{"formula": "amorphous SiO2 with 4.1 OH per nm²", "case": "reaction BuCCH → C6H10(HO)* (in which the surface's Si-O bond parts, with what it took from the surface in brackets; BuCCH = 1-hexyne), 1.45 nm² cell", "xc": "optB88-vdW//r2SCAN+rVV10", "remark": "r2SCAN+rVV10 missed its lab check on barriers; one patch of a glass that a learned potential made; the slab has a lower form", "energy barrier with respect to the adsorbed state [eV]": 2.40, "ETS relative to the separated reactants [eV]": 1.26}
{"formula": "otherwise Cl-passivated Si(001)-2×1 surface", "case": "reaction H* + H* → H2(g) (recombinative desorption) at the two atoms of one dimer (Si-H and Si-H), 2.36 nm² surface cell", "xc": "HSE06-D3(BJ)//r2SCAN+rVV10", "remark": "r2SCAN+rVV10 missed its lab check on barriers", "energy barrier [eV]": 2.63, "Ea,rev (from adsorbed products) [eV]": 0.50}